First-principles data

Crystal & Symmetry & System & Theory & Young's modulus (at small strain) [GPa] \\
\hline
cubic ZnCu & Pm-3m & under [100] uniaxial tensile stress & r²SCAN & 24 \\